Simulation summary

Sr$_2$RhNbO$_6$ [R$\bar{3}$] by r2SCAN -> mean Bader charge (Sr) 1.64 e, mean Bader charge (Rh) 1.45 e, mean Bader charge (Nb) 2.79 e, mean Bader charge (O) -1.25 e
RbFe2Se3 [Cmcm] by r²SCAN+rVV10 -> mean Bader charge (Rb) 0.83 e, mean Bader charge (Fe) 0.85 e, mean Bader charge (Se) -0.85 e
TbCuW2O8 [P-1] by r2SCAN -> mean Bader charge (Tb) 2.32 e, mean Bader charge (Cu) 0.86 e, mean Bader charge (W) 3.04 e, mean Bader charge (O) -1.16 e
TiNi$_7$ [Fm$\bar{3}$m] by r2SCAN -> mean Bader charge (Ti) 1.40 e, mean Bader charge (Ni) -0.20 e
Rb$_2$YbCdAs$_2$ [P$\bar{4}$m2] by r²SCAN+rVV10 -> mean Bader charge (Rb) 0.72 e, mean Bader charge (Yb) 1.35 e, mean Bader charge (Cd) 0.20 e, mean Bader charge (As) -1.50 e
RbAu$_2$P [Cmcm] by r²SCAN+rVV10 -> mean Bader charge (Rb) 0.81 e, mean Bader charge (Au) -0.32 e, mean Bader charge (P) -0.16 e
Rh2ZrAl [Fm-3m] by r2SCAN -> mean Bader charge (Rh) -1.59 e, mean Bader charge (Zr) 1.71 e, mean Bader charge (Al) 1.48 e
Sr$_6$Mn$_3$RuO$_{14}$ [Amm2] by r²SCAN+U -> mean Bader charge (Sr) 1.61 e, mean Bader charge (Mn) 1.94 e, mean Bader charge (Ru) 2.08 e, mean Bader charge (O) -1.25 e
TlAgUS$_3$ [Cmcm] by r²SCAN+rVV10 -> mean Bader charge (Tl) 0.65 e, mean Bader charge (Ag) 0.30 e, mean Bader charge (U) 2.09 e, mean Bader charge (S) -1.01 e
Sc$_4$Pt [I4/m] by r2SCAN -> mean Bader charge (Sc) 0.73 e, mean Bader charge (Pt) -2.93 e
Ta$_2$Cr$_3$Ga [R$\bar{3}$m] by r2SCAN -> mean Bader charge (Ta) 0.64 e, mean Bader charge (Cr) -0.18 e, mean Bader charge (Ga) -0.72 e
Sr2Pd12Si7 [P-6] by r2SCAN -> mean Bader charge (Sr) 1.36 e, mean Bader charge (Pd) -0.53 e, mean Bader charge (Si) 0.51 e
Ca3Cr2O8 [C2] by r²SCAN+U -> mean Bader charge (Ca) 1.64 e, mean Bader charge (Cr) 2.09 e, mean Bader charge (O) -1.14 e
V$_{12}$WSi$_3$ [Pmmm] by r2SCAN -> mean Bader charge (V) 0.50 e, mean Bader charge (W) -1.67 e, mean Bader charge (Si) -1.46 e
Rh$_7$Al$_3$ [C2/m] by r2SCAN -> mean Bader charge (Rh) -0.89 e, mean Bader charge (Al) 2.07 e
B11 TiAg [P4/nmm] by r2SCAN -> mean Bader charge (Ag) -0.49 e